DFT results

formula; space group; case; functional; remark; result
monoclinic LiCo₃O₆; C2/m; (001) plane strained biaxially by -1%; vdW-DF-C09; -; volume 9 Å³ per atom
A7 Sb; -; at p = 1.5 GPa; revTPSS; doubtful; density of states within about 0.2 eV of the Fermi level 0.098 states/eV per atom